First-principles data

- ordered Hf$_{0.5}$Ti$_{0.5}$Zn$_{2}$Al$_{3}$ in I$\bar{4}$2m: PET-MAD-S 1.6 (machine-learned potential) mean atomic volume 16.7 Å³ per atom
- AuSbTe in C2/c: HSE06 hybrid DFT mean atomic volume 28.3 Å³ per atom
- LiEuP in P6$_{3}$/mmc: r2SCAN meta-GGA mean atomic volume 20.4 Å³ per atom
- Co$_{2}$SnSeS$_{2}$ in C2/m: r2SCAN meta-GGA mean atomic volume 16.8 Å³ per atom
- Co$_{2}$MoHfSi$_{4}$ in Pmmm: r2SCAN meta-GGA mean atomic volume 13.1 Å³ per atom
- Hg$_{4}$Pd$_{2}$Y$_{3}$ in C2/m: r2SCAN meta-GGA mean atomic volume 22.5 Å³ per atom
- Nb2CoAl3 in Cmmm: DFT (PBEsol) mean atomic volume 14.9 Å³ per atom
- ordered Ba$_{0.5}$Sr$_{0.5}$ZrO$_{3}$ in R3m, at 5 GPa: MACE-MPA-0 (machine-learned potential) mean atomic volume 14.7 Å³ per atom
- ordered Ba$_{0.5}$Sr$_{0.5}$RhO$_{3}$ in P3m1: r²SCAN-L mean atomic volume 14.1 Å³ per atom
- PtCeSi in I4$_{1}$md, at 3 GPa: SevenNet-0 (machine-learned potential) mean atomic volume 20.4 Å³ per atom
- CoPt$_{7}$ in Fm$\bar{3}$m: HSE06 hybrid DFT (remark: doubtful) mean atomic volume 14.9 Å³ per atom
- Sc$_{2}$Ba$_{2}$O$_{5}$ in Pbam, at 2 GPa: HSE06 hybrid DFT mean atomic volume 15.3 Å³ per atom
- Pd5Ag in C2/m, +2% biaxial strain in the (001) plane: DFT (PBEsol) mean atomic volume 15.2 Å³ per atom
- ordered GaSi$_{0.5}$Ge$_{0.5}$O$_{3}$ in P31m, at 6 GPa: r2SCAN meta-GGA mean atomic volume 11.6 Å³ per atom
- MgCdSc3Ag in I4/mmm, -2% biaxial strain in the (110) plane: PET-MAD-S 1.6 (machine-learned potential) mean atomic volume 21.1 Å³ per atom
- HgAg$_{2}$SiSe$_{4}$ in I$\bar{4}$2m: r2SCAN meta-GGA mean atomic volume 25.9 Å³ per atom
- CuCoNb$_{2}$ in I4/mmm, +1.5% strain applied along the [110] axis: MACE-MPA-0 (machine-learned potential) mean atomic volume 14.7 Å³ per atom
- 2H-tungsten telluride, -0.75% strain applied along the [11$\bar{2}$0] axis: r²SCAN+rVV10 mean atomic volume 25.7 Å³ per atom
- InBiCu$_{2}$Se$_{4}$ in I$\bar{4}$2m: vdW-DF3-opt2 mean atomic volume 26.2 Å³ per atom
- SnCu$_{2}$Te$_{3}$ in Cc, -1% strain applied along the [001] axis: r2SCAN meta-GGA mean atomic volume 28.6 Å³ per atom
- InAgSiSe$_{4}$ in I$\bar{4}$: MS2 mean atomic volume 25.6 Å³ per atom
- ZnZr$_{4}$Hf in P4/mmm, -1.5% biaxial strain parallel to (100): r2SCAN meta-GGA mean atomic volume 21.3 Å³ per atom
- Au$_{2}$Rh$_{2}$Sr$_{4}$CN in I4/mmm: DFT (PBEsol) mean atomic volume 21.7 Å³ per atom
- GaBiTe2 in R-3m: DFT-LDA mean atomic volume 29.4 Å³ per atom